Simulation summary

We ran r²SCAN on Ru at infinite dilution in Ti<sub>2</sub>AlN MAX phase (remark: it replaces Al) and found that its heat of solution at saturation is 0.99 eV and its change of volume is -2.0 Å³ per solute atom.
We ran r²SCAN on La at infinite dilution in Ir<sub>3</sub>Si<sub>4</sub> (space group Pnma, no. 62) (remark: it replaces Si) and found that its heat of solution at saturation is 4.38 eV and its change of volume is 19.3 Å³ per solute atom.
When the dilute point defect O<sub>N</sub> in rock-salt titanium(III) nitride (space group Fm-3m, no. 225) is calculated with r²SCAN, the heat of solution at saturation is 0.03 eV and the change of volume is 1.0 Å³ per solute atom.
We ran r²SCAN on Ga at infinite dilution in epsilon-Fe2N-type tungsten hemicarbide (remark: it replaces W) and found that its heat of solution at saturation is 1.74 eV and its change of volume is 0.1 Å³ per solute atom.
We ran r²SCAN on La at infinite dilution in Yb<sub>5</sub>Pb<sub>3</sub> (space group P6<sub>3</sub>/mcm, no. 193) (remark: it replaces Yb) and found that its heat of solution at saturation is 0.27 eV and its change of volume is 9.1 Å³ per solute atom.
When a dilute Al solute in B2 MnNi (space group Pm-3m) is calculated with r²SCAN (remark: it replaces Mn), the heat of solution at saturation is 0.21 eV and the change of volume is -1.7 Å³ per solute atom.
We ran r²SCAN on Sn at infinite dilution in SrAl<sub>4</sub> (space group I4/mmm, no. 139) (remark: it replaces Al) and found that its heat of solution at saturation is 0.34 eV, its change of volume is 9.3 Å³ per solute atom and its strongest binding with a neighbouring vacancy is 0.65 eV.
We ran r²SCAN on W at infinite dilution in C54-titanium disilicide (remark: it replaces Ti) and found that its heat of solution at saturation is -0.04 eV and its change of volume is -3.1 Å³ per solute atom.